Calculated properties

## Ag2GeS2Se(110) surface (Cmc2_1, #36), 6.0 Å thick film
DFT-HSE06 results
surface energy per unit area: 0.3 J m⁻²

## Co5Zr4Sc (P4/mmm, #123)
MACE-MPA-0 (machine-learned potential) results
remark: without LO-TO splitting
highest optical phonon frequency at Γ: 223 1/cm